Sc2S2Se [#71] was studied in PET-MAD-S 1.6 (machine-learned potential), where its bulk elastic modulus equals 56 GPa.
Within r²SCAN, MgCdSe2 [#38] (fixed MgCdTe2 cell) is found to have a bulk elastic modulus of 12 GPa.
Within SevenNet-0 (machine-learned potential), La4In5Se13 [#55] (fixed La4In5S13 cell) is found to have a bulk elastic modulus of 90 GPa.
LiAgAl2Se4 [#82] (fixed LiAgGa2Se4 cell) was studied in PBEsol, where its bulk elastic modulus equals 47 GPa.
Within MACE-MPA-0 (machine-learned potential), Cs3Na3As2 [#156] is found to have a bulk elastic modulus of 9 GPa.
Pt3Au5 [Cmmm] was studied in PET-MAD-S 1.6 (machine-learned potential) (remark: doubtful: it relaxed to a cell whose proportions differ from the given one's by over 8%), where its bulk elastic modulus equals 152 GPa.
Li3In [#139] was studied in HSE06, where its bulk elastic modulus equals 25 GPa.
Within PET-OMAD-S (machine-learned potential), LaPdZn2Si [#44] (remark: doubtful: it relaxed to a cell whose proportions differ from the given one's by over 8%) is found to have a bulk elastic modulus of 94 GPa.
Within PET-OMAD-S (machine-learned potential), NaAuI6 [#2] is found to have a bulk elastic modulus of 10 GPa.
Ni2AgSn [#40] was studied in SevenNet-l3i5 (machine-learned potential), where its bulk elastic modulus equals 121 GPa.
SrLa2HfO6 [#148] was studied in SevenNet-l3i5 (machine-learned potential), where its bulk elastic modulus equals 95 GPa.
La4Pd3Li [#25] was studied in PET-OMAD-S (machine-learned potential), where its bulk elastic modulus equals 51 GPa.